formula, symmetry, system, theory, remark, result
Cs₃RbCd₂Pb₂, "Pm, No. 6", "neutral antisite lead on the cadmium sublattice, supercell of 32 atoms", hybrid DFT (HSE06), -, theoretical largest gap near EF 0.518 eV; theoretical occupied-unoccupied gap 0.518 eV
RbMg₂Hg₂As₃, "Pmmm, No. 47", -, DFT-PBEsol, -, average volume per atom 25.7 Å³ per atom
V₂Te, "P4/nmm, No. 129", "phosphorus at the tellurium position, sublattice concentration 1/8", rVV10, -, density of states within about 0.4 eV of the Fermi energy 0.876 states/eV per atom
Ni₃Ge₂, "R3̄m, No. 166", -, SevenNet-l3i5 (machine-learned potential), -, formation energy from the elements -0.33 eV/atom
double perovskite Ba₂YSbO₆, -, "tin at the antimony position, sublattice concentration 1/4", hybrid DFT (HSE06), doubtful: it includes the strain energy of another functional's geometry, ΔE_sub 2.82 eV
Y₂Ni₃, "Cmce, No. 64", -, PET-OMAD-S (machine-learned potential), -, average volume per atom 16.9 Å³ per atom
monoclinic ZnMoO₄, -, "titanium at the zinc position, sublattice concentration 1/4", hybrid DFT (HSE06), -, a-axis length 4.657 Å; lattice constant b 5.737 Å; lattice constant c 4.918 Å; ⟨d⟩ from the doped site to its 6 NNs 1.996 Å; volumetric strain based on volume per atom -0.397 %
Ga₈P₅As₃, "P3m1, No. 156", "zinc at the gallium position (site 2 of 8), sublattice concentration 1/24", DFT (r2SCAN), -, theoretical largest gap near EF 1.233 eV; theoretical occupied-unoccupied gap 0.000 eV